First-principles data

Crystal, Symmetry, System, Theory, Calculated band gap [eV]
AsH4Br, P4/nmm, on the lattice of PH4Br, DD-RSH-CAM, 6.01